Calculated properties

Q: What does GGA-PBEsol give for B3PAsSb in No. 8?
A: The ΔE_f is 0.02 eV/atom.

Task: estimate the MACE-MPA-0 (machine-learned potential) result for Cu2TeSe in P-6m2 (-3% biaxial strain in the (0001) plane) (remark: doubtful: it relaxed to a cell whose proportions differ from the given one's by over 8%).
Answer: atomic volume 18.8 Å3/atom